Simulation summary

| Compound | Case | Method | Remark | Result |
|---|---|---|---|---|
| Mo(110) (clean surface) | reaction MoCp2H2 → C10H11Mo* + H* (by C-H scission; MoCp2H2 = bis(cyclopentadienyl)dihydridomolybdenum) at a full inhibitor layer of acetylacetone (enol) (bound by Hacac → C5H7O2* + ½ H2; 3.3 per nm²), less one molecule per cell,, lateral cell area: 1.54 nm² | optB88-vdW//r2SCAN+rVV10 | not checked against measurements | adsorbed-product state energy with respect to the isolated reactants 0.93 eV |
| side-chain bond scission in cyclo[C(C(CH3)2)CHCHC(CH3)CHCH]* to form cyclo[C(C(CH2)(CH3))CHCHC(CH3)CHCH]* and H* on Ru(0001) | - | rev-vdW-DF2 | not checked against measurements | reaction energy with each species adsorbed separately -0.49 eV |